Computed values

Sn₃Ge₈C [P3m1]; MACE-MPA-0 (machine-learned potential) (remark: without LO-TO splitting); highest zone-center phonon 433 cm-1
TiAu₂Zn [Fm3̄m]; rev-vdW-DF2; computed band gap 0.00 eV
ordered Ga₀.₅Al₀.₅P₀.₅Sb₀.₅ [P4̄m2]; AM05; computed band gap 0.39 eV
SrMg₂H₆ [P4/mmm], at 8 GPa; r2SCAN meta-GGA (remark: doubtful: two programs disagree under PBEsol); lowest optical phonon at the zone centre (negative if imaginary) 160.7 cm⁻¹
Y₂Ga₂Se [C2/m]; PET-OMAD-S (machine-learned potential); volume 21.5 Å³/atom
ordered MgNi₂As₀.₅P₁.₅ [Amm2]; DFT (PBEsol) (remark: without LO-TO splitting); highest zone-center phonon 493 cm-1
ordered LiBeAs₀.₂₅P₀.₇₅ [Imm2]; DFT (PBEsol) (remark: without LO-TO splitting); highest zone-center phonon 702 cm-1
orthorhombic perovskite yttrium indium oxide; r2SCAN meta-GGA; computed smallest direct gap 3.430 eV
MgYCo₄ [F4̄3m]; rVV10; formation energy -0.16 eV/atom
CdCo2P2 [I4/mmm], +1.5% biaxial strain in the (100) plane, other dimensions held; r2SCAN meta-GGA; lowest optical phonon at the zone centre (negative if imaginary) 104.8 cm⁻¹
Cd5STe4 [I-4]; r2SCAN+rVV10; formation energy -0.57 eV/atom
RbCuS [Cmcm]; DFT (PBEsol); static dielectric constant 6.0